First-principles data

formula & symmetry & case & functional & remark & computed HOMO-LUMO gap [eV] \\
\hline
orthorhombic Zn$_3$Hg$_3$Se$_2$Te$_4$ & Pmm2 & - & vdW-DF3-opt1 & doubtful: the k-points may have missed a band edge, or a crossing of bands & 0.045 \\
Sr8AuAs5 & I-4 & neutral C interstitial, 28-atom cell & DFT (LDA) & - & 0.377 \\